Simulation summary

compound, system, method, remark, result
hydroxylated (101) face of α-cristobalite SiO2 with 4.9 OH nm⁻² present as single silanols, "band of the scissor of CH2 bonded to two C (mixed with the bend of CH bonded to two C and Ir; C-C stretch of CH bonded to two C and Ir; 5 modes per cell) at the reacting site after the step O-H* + Ir(EtCp)(cod) → O-Ir(cod)* + EtCpH (cod = 1,5-cyclooctadiene), slab model with a cell area of 1.6 nm²", rev-vdW-DF2, such values missed their lab check in r2SCAN+rVV10; the product may have lower forms, intensity-weighted mean harmonic frequency 1432 cm⁻¹
Cr at the coincidence interface of Ru(0001) with O-terminated α-quartz SiO2(0001), "substituting on the most open Ru site, one solute atom per 0.82 nm², matched at 13:4 surface cells, rotated by 13.9°, SiO2 strained by -0.9% and -0.9%", r2SCAN, "not checked against measurements; an idealized interface, with no sites tried inside the SiO2; the solute relaxes over 1 Å off that site", E_seg vs. substitutional solute in bulk Ru (E_seg < 0: segregation favored) -1.35 eV